GaLaPd$_2$ (R-3m); GGA-PBEsol; θ$_D$ from elastic constants: 234.2 K
CaNiSi$_2$ (R-3m); GGA-PBEsol; θ$_D$ from elastic constants: 479.9 K
ordered ScSb$_{0.5}$As$_{0.5}$ (R-3m); r2SCAN meta-GGA; θ$_D$ from elastic constants: 355.7 K
CaSe$_4$W (I4$_1$/a); r2SCAN meta-GGA; θ$_D$ from elastic constants: 141.3 K
BaRb$_2$Se$_4$Th (P2/m); GGA-PBEsol; θ$_D$ from elastic constants: 186.7 K
Au$_2$InPd (P4/mmm); GGA-PBEsol; θ$_D$ from elastic constants: 188.1 K
CNVZr$_2$ (C2); GGA-PBEsol; θ$_D$ from elastic constants: 601.5 K
CaLa2Cu (R-3m); GGA-PBEsol; θ$_D$ from elastic constants: 130.9 K
CdLiPSe$_4$ (I-4); optB88-vdW; θ$_D$ from elastic constants: 168.8 K
ZrTa (P4/nmm); SOGGA; θ$_D$ from elastic constants: 258.5 K
HfO$_4$W (Cmmm); GGA-PBEsol; θ$_D$ from elastic constants: 402.3 K
CuHfTiZn (P4mm); GGA-PBEsol; θ$_D$ from elastic constants: 321.5 K
RhIn2 (I4/mcm); r2SCAN meta-GGA (remark: doubtful); θ$_D$ from elastic constants: 283.2 K
CaO2 (C2/c); r2SCAN meta-GGA; θ$_D$ from elastic constants: 554.1 K
InN$_4$Sc$_2$Y (Cmmm); GGA-PBEsol; θ$_D$ from elastic constants: 642.7 K
InVZr$_2$ (P4/mmm); HSE06 hybrid DFT; θ$_D$ from elastic constants: 270.1 K
MnFe2Co3 (P2/m); GGA-PBEsol; θ$_D$ from elastic constants: 624.4 K
BaO$_6$PtW (P312); GGA-PBEsol; θ$_D$ from elastic constants: 286.9 K
S$_2$SeY$_2$ (Immm); GGA-PBEsol; θ$_D$ from elastic constants: 284.5 K
CoMn$_2$MoO$_6$ (R3); GGA-PBEsol; θ$_D$ from elastic constants: 487.7 K
AsBInP (Pmm2); PET-MAD-S 1.6 (machine-learned potential); θ$_D$ from elastic constants: 372.6 K
InLu$_2$O$_6$Sn$_3$ (C2/m); GGA-PBEsol; θ$_D$ from elastic constants: 319.9 K
ordered In$_{0.25}$Ga$_{0.75}$As$_{0.75}$Sb$_{0.25}$ (Pm); GGA-PBEsol; θ$_D$ from elastic constants: 272.5 K
PSSe$_2$Tl (Immm); GGA-PBEsol; θ$_D$ from elastic constants: 146.1 K